DFT results

Li₂UN₂ (space group No. 164), (11-20) facet, 3.4 Å thick film by r2SCAN meta-GGA → workfunction 2.46 eV
Mn₂Se₃ (space group No. 148) by mBEEF → magnetic moment 1.44 μB per atom
Ta₂Pt₉Al (space group No. 123), neutral C interstitial defect (Cᵢ), 24-atom supercell, elemental reference states by PET-OMAD-S (machine-learned potential) → ΔEf 2.41 eV
Pb2Sn2Se2STe (space group Amm2) by LDA+SOC (remark: doubtful: it includes the strain energy of another functional's geometry) → energy relative to the composition-weighted average of Pb₂Sn₂S₃Te and Pb₂Sn₂Se₃Te in their Amm2 forms 4.533 meV/atom
AgAlO₂ (space group No. 33), Cd dopant on an Al site (CdAl), site fraction 1/8 by DFT (PBEsol) → energy of substitution 6.65 eV
Sc₃GeS₂ (space group No. 164) by SG4 → calculated energy band gap 0.00 eV
TiAu₃Zn₂ (space group No. 123) by r2SCAN+D3(BJ)-ATM → density of states within about 0.4 eV of the Fermi energy 0.415 states/eV per atom, spin polarization near the Fermi level 13.87 %, largest atomic spin magnetic moment 0.825 μB
tetragonal SrTiO3 (space group I4/mcm), Te substituting for Ti, 1 in 8 by r2SCAN+D3(BJ)-ATM → energy of substitution 8.96 eV
MnFe₅Ni₄ (space group No. 99) by DFT (PBEsol) → mean atomic volume 10.8 Å3/atom
NiAg₂Zn₅ (space group No. 139), (100) facet, 6.0 Å thick film by GAM (remark: doubtful: it includes the strain energy of another functional's geometry) → E_surf 1.06 J m-2
MgLaRhSi₂ (space group No. 119), Sn dopant on a Si site (SnSi), site fraction 1/10 by r2SCAN+SOC (remark: doubtful: it includes the strain energy of another functional's geometry) → energy of substitution 0.51 eV
tau-MnAl (space group P4/mmm), Ga substituting for Al, 1 in 16 by r2SCAN+rVV10 (remark: doubtful: it includes the strain energy of another functional's geometry) → energy of substitution 0.17 eV
HfZr2S6 (space group R-3), sheet, 2 layers by r2SCAN+D3(BJ) → calculated lowest direct bandgap 1.873 eV
V₂Mo (space group No. 139), (110) facet, 8.5 Å thick film by r2SCAN meta-GGA → average distance from each atom to its closest neighbor 2.519 angstrom, vertical distance between the film's topmost and bottommost nuclei 6.416 angstrom, shortest interatomic contact 2.492 angstrom
CdIn₄Sb₄S (space group No. 160), (11-20) facet, 4.5 Å thick film by HSE06 hybrid DFT → conduction band minimum below the vacuum level 3.48 eV
CoNi₃Mn₄ (space group No. 229) by PET-OMat-S (machine-learned potential) → formation energy from the elements -0.07 eV atom⁻¹